At the rev-vdW-DF2 level, CdPb3Cu2O6 (P4mm) (remark: doubtful) shows a largest spin moment on one atom of 0.113 μB.
According to LDA, a 2D slab of GeS (+1.2% biaxial strain in its plane) has a theoretical smallest direct gap of 1.763 eV.
According to GGA-PBEsol, Cu2CoPtAl4 (Cmmm) (-1% biaxial strain in the (100) plane) has a magnetic moment of 0.06 μB per atom.
At the PET-OMat-S+D3(BJ) (machine-learned potential) level, AlGa2N3 (Cmc2_1) (+1.2% uniaxial strain along [010]) shows a volume of 11.2 Å³ per atom.